Calculated properties

Task: estimate the rev-vdW-DF2 result for a substitutional H impurity at a lattice site 4.6 Å beneath the (10-10) surface of Ru (H sitting off-center within the vacancy, E_f of the vacancy included) (remark: this method missed its lab check on pure metals).
Answer: E_f(H_Ru) with μ_H = ½ E(H2, g) and μ_Ru from bulk Ru 2.56 eV

Q: What does RPBE on rescaled rev-vdW-DF2 geometries give for Sc substituting for one Si atom at a depth of 2.5 Å in Si-terminated tetragonal WSi2(112) (remark: the same calculation in rev-vdW-DF2 missed its lab check on pure metals)?
A: The ΔE_sub (Sc from Sc(s), Si to Si(s)) is 0.92 eV and the ΔE_seg (this site minus the equivalent site at 4.4 Å depth) is -0.21 eV.

Q: What does r2SCAN meta-GGA give for an In atom occupying an W site in amorphous W50Si20N30 (averaged over sites) (remark: not checked against measurements; a learned potential made the glass; the glass settled further at some sites)?
A: The formation energy of the substitutional atom, bulk In and W references is 1.97 eV.

Task: estimate the PBEsol on r2SCAN geometries result for an Nb atom occupying an W site in amorphous W39Si23N38 (averaged over sites) (remark: not checked against measurements; a learned potential made the glass).
Answer: formation energy of the substitutional atom, bulk Nb and W references -1.22 eV